Task: estimate the MACE-MPA-0 (machine-learned potential) result for θ-TaN [P-6m2] (-3.6% biaxial strain in the (10-10) plane).
Answer: strain energy 72.99 meV/atom and half-trace of the in-plane stress tensor (compression negative) -31.89 GPa

Q: What does PET-OMAD-S (machine-learned potential) give for monoclinic Y₂WMoGe₂C [Cm] (-3% uniaxial strain along [001])?
A: The strain energy is 5.967 meV/atom and the applied uniaxial stress (σ > 0 for tension) is -3.908 GPa.

Q: What does r2SCAN give for monoclinic RbKCu₄Cl₄I₂ [Pm] (+4.5% biaxial strain in the (100) plane, other dimensions held)?
A: The strain energy is 8.755 meV/atom and the half-trace of the in-plane stress tensor (compression negative) is 1.166 GPa.

Task: estimate the PET-OMAD-S (machine-learned potential) result for orthorhombic ordered HgSe₀.₁₂₅Te₀.₈₇₅ [Pmm2] (+2.4% biaxial strain in the (001) plane, other dimensions held).
Answer: strain energy 9.808 meV/atom and half-trace of the in-plane stress tensor (compression negative) 1.854 GPa

Task: estimate the r2SCAN result for rhombohedral MgCd₄S₃Te₂ [R3m] (+1.5% uniaxial strain along [0001]).
Answer: strain energy 1.145 meV/atom and applied uniaxial stress (σ > 0 for tension) 0.936 GPa

Q: What does GFN1-xTB (tight binding) give for tetragonal GeSiC [I4̄m2] (+3% biaxial strain in the (001) plane)?
A: The strain energy is 17.84 meV/atom and the half-trace of the in-plane stress tensor (compression negative) is 6.237 GPa.

Task: estimate the r2SCAN+D3(BJ) result for C3H12AlN [R3m] (+2.4% biaxial strain in the (11-20) plane).
Answer: strain energy 0.364 meV/atom and half-trace of the in-plane stress tensor (compression negative) 0.230 GPa

Task: estimate the SevenNet-0 (machine-learned potential) result for FeIr8 [I4/mmm] (+2% biaxial strain in the (001) plane).
Answer: strain energy 7.155 meV/atom and half-trace of the in-plane stress tensor (compression negative) 3.814 GPa

Q: What does CHGNet 0.3.0 (machine-learned potential) give for vacancy-ordered double perovskite Rb₂PtCl₆ (+1% biaxial strain in the (001) plane, other dimensions held)?
A: The strain energy is 0.523 meV/atom and the half-trace of the in-plane stress tensor (compression negative) is 0.281 GPa.

Q: What does MACE-MPA-0 (machine-learned potential) give for orthorhombic ordered Ge₀.₄Si₀.₆ [Imma] (+2% biaxial strain in the (010) plane)?
A: The strain energy is 8.528 meV/atom and the half-trace of the in-plane stress tensor (compression negative) is 3.096 GPa.

Q: What does r2SCAN give for rhombohedral Ga₅Al₂P₄Sb₃ [R3m] (-1.2% biaxial strain in the (10-10) plane)?
A: The strain energy is 3.111 meV/atom and the half-trace of the in-plane stress tensor (compression negative) is -1.761 GPa.

Q: What does PET-OMat-S (machine-learned potential) give for tetragonal NiPtAl₂ [P4/mmm] (+1.5% shear strain between [100] and [001])?
A: The strain energy is 0.901 meV/atom and the shear stress τ is 1.396 GPa.

Task: estimate the PET-OMAD-S (machine-learned potential) result for Sn4Si7C [Pm] (+1% biaxial strain in the (010) plane).
Answer: strain energy 1.822 meV/atom and half-trace of the in-plane stress tensor (compression negative) 1.321 GPa

Task: estimate the SevenNet-0+D3(BJ) (machine-learned potential) result for monoclinic Mg₂Mn₂S₃Se [Cm] (+3% uniaxial strain along [001], other dimensions held).
Answer: strain energy 5.492 meV/atom and applied uniaxial stress (σ > 0 for tension) 2.609 GPa

Q: What does CHGNet 0.3.0 (machine-learned potential) give for Ti4CoNiAl5 [Pm] (-3% biaxial strain in the (010) plane)?
A: The strain energy is 9.772 meV/atom and the half-trace of the in-plane stress tensor (compression negative) is -2.959 GPa.

Q: What does EAM (force field) give for C14 TaCo₂ [P6₃/mmc] (+3% uniaxial strain along [11-20])?
A: The strain energy is 6.408 meV/atom and the applied uniaxial stress (σ > 0 for tension) is 5.109 GPa.